DFT results

monoclinic Ga2O3, v_Ga-Ca_Ga associate
functional: PBE0
remark: Ca_Ga–v_Ga(-3) may not be converged; Ca_Ga–v_Ga can rearrange into a lower defect
(-/3-) CTL above the VBM: 2.85 eV

α-O7V2Zn2 (space group C2/c), Pm_Zn center
functional: DFT-HSE06
remark: further charges may be stable; 4f levels left out
(+/0) CTL above the VBM: 2.87 eV
(+/0) CTL below the CBM: 1.17 eV

N6ScY5 (space group C2/m), Y_i center
functional: DFT-HSE06
remark: further charges may be stable
(3+/2+) CTL above the VBM: 1.07 eV
(3+/2+) CTL below the CBM: 0.00 eV
(2+/+) CTL above the VBM: 1.07 eV
(2+/+) CTL below the CBM: 0.00 eV
(+/0) CTL above the VBM: 1.07 eV
(+/0) CTL below the CBM: 0.00 eV

2H-WSe2 (space group P63/mmc), interstitial Na
functional: DFT-HSE06
(+/0) CTL above the VBM: 1.46 eV
(+/0) CTL below the CBM: 0.06 eV

wurtzite AlN (space group P63mc), Ti_Al-O_N associate
functional: DFT-r2SCAN
remark: at or just beyond a band edge in HSE06
(-/2-) CTL above the VBM: 5.05 eV

cubic O3Y2, Zr_Y-Al_Y associate
functional: DFT-HSE06
(2+/+) CTL above the VBM: 0.66 eV
(2+/+) CTL below the CBM: 5.00 eV
(+/0) CTL above the VBM: 5.03 eV
(+/0) CTL below the CBM: 0.62 eV
(0/-) CTL above the VBM: 5.32 eV
(0/-) CTL below the CBM: 0.34 eV

Cu2In2SeS3 (space group C2), N on Se's site
functional: r2SCAN with HSE06 band edges
(0/-) CTL above the VBM: 0.05 eV
(0/-) CTL below the CBM: 1.04 eV

AgCuGeSe3 (space group Cc), v_Ge center
functional: r2SCAN with HSE06 band edges
remark: further charges may be stable
(0/2-) CTL above the VBM: 0.42 eV
(0/2-) CTL below the CBM: 0.03 eV